Computed values

A surface Ge atom (bonded to 3 Ge, and to N of the adsorbate; 0.5 Å below the adsorbate-free surface's top heavy atom) beside the adsorbed product of the step NH3 → NH2* + H* (NH3 dissociates at a bond to H) on bare Ge(100), with buckled dimers (p(2×2)) (coverage 0.78 per nm²) was studied in HSE06 ΔSCF on r²SCAN+rVV10 geometries (remark: a 3p hole stands in for the 3d one; the product may have lower forms), where its Ge 3d5/2 core-level binding energy (CLBE, from the surface's pre-adsorption vacuum level, aligned to one measured peak) equals 34.07 eV and its Ge 3d5/2 binding energy shift relative to the substrate peak equals 0.25 eV. A surface Ge atom (bonded to 3 Si, and to Si of the adsorbate; 0.5 Å below the adsorbate-free surface's top heavy atom) beside reacted SiCl4 (split into Cl3Si (on Ge) and Cl (on Si)) on clean, dimerized Si0.5Ge0.5(100) with p(2x2) dimer buckling (at a coverage of 0.82/nm²) was studied in HSE06 ΔSCF on r²SCAN+rVV10 geometries (remark: its lab check passed, but had no case like this; one random arrangement of the alloy; a 3p hole stands in for the 3d one; other products may be lower), where its Ge 3d5/2 core-level binding energy (CLBE, from the surface's pre-adsorption vacuum level, aligned to one measured peak) equals 34.18 eV and its Ge 3d5/2 binding energy shift relative to the substrate peak equals 0.24 eV.